DFT results

compound  space group  system  method  remark  result
Ir (iridium)  Fm3̄m, no. 225  brittle cleavage parallel to the (110) crystallographic plane, stepped cleavage surface, 2.72 Å × 7.69 Å surface cell  r2SCAN+rVV10 on r2SCAN geometries  not checked against measurements; r2SCAN probably overstates the clean faces' magnetism  ideal work of separation to form two relaxed surfaces in the most favorable configuration found with r2SCAN 7.14 J m-2
Sc  P63/mmc  cleavage on the (10-10) plane, cut between atomic planes 1.92 Å apart  r2SCAN  not checked against measurements; a lower, probably false magnetic state was set aside  work of cleavage into two relaxed (1×1) surfaces 2.58 J m-2; sum of the unrelaxed surface energies of the two cleavage faces (γ_1 + γ_2) 2.68 J m-2; maximum traction under rigid separation 12.1 GPa; critical opening δ_c at peak cohesive stress 0.98 Å; rigid separation energy per cut bond 0.48 eV
Ti (titanium)  P6₃/mmc, no. 194  brittle cleavage parallel to the (101̄1) crystallographic plane, cleaved between atomic layers spaced 1.86 Å apart  r2SCAN  not checked against measurements; in r2SCAN the structure is unstable, or nearly so, even before it's strained; r2SCAN probably overstates the clean faces' magnetism  work of cleavage into two relaxed (1×1) surfaces 3.91 J m-2; sum of the unrelaxed surface energies of the two cleavage faces (γ_1 + γ_2) 4.13 J m-2; maximum traction under rigid separation 18.9 GPa; critical opening δ_c at peak cohesive stress 1.05 Å; rigid separation energy per cut bond 0.57 eV
VAl₃ (vanadium trialuminide)  I4/mmm, no. 139  brittle cleavage parallel to the (110) crystallographic plane, D0₂₂-type, 1.32 Å plane spacing at the cut, a pure-Al and a mixed V-Al fracture face  r2SCAN  not checked against measurements; r2SCAN probably overstates the clean faces' magnetism  work of cleavage into two relaxed (1×1) surfaces 3.95 J m-2; sum of the unrelaxed surface energies of the two cleavage faces (γ_1 + γ_2) 4.11 J m-2; maximum traction under rigid separation 30.0 GPa; critical opening δ_c at peak cohesive stress 0.45 Å; rigid separation energy per cut bond 0.47 eV
Cu (copper)  Fm3̄m, no. 225  (100) cleavage through a layer of substitutional Ta on Cu sites, 3.92 Ta atoms/nm² (1 per 4 primitive surface cells), charge-neutral supercell, cleaved between atomic layers 1.79 Å apart  r2SCAN  not checked against measurements  relaxed W_sep (total for the two surfaces) 3.79 J m-2
IrSi (iridium monosilicide)  Pnma, no. 62  brittle cleavage parallel to the (100) crystallographic plane, MnP-type (b shortest, c longest axis), stepped cut, in-plane cell 6.50 Å × 7.06 Å at 63°  PBEsol on rescaled r2SCAN geometries  not checked against measurements  ideal work of separation to form two relaxed surfaces in the most favorable configuration found with r2SCAN 5.45 J m-2
PbSe (lead selenide)  Fm3̄m, no. 225  brittle cleavage parallel to the (110) crystallographic plane, stepped cleavage surface, 6.18 Å × 8.74 Å surface cell  PBEsol on rescaled r2SCAN geometries  not checked against measurements  ideal work of separation to form two relaxed surfaces in the most favorable configuration found with r2SCAN 0.729 J m-2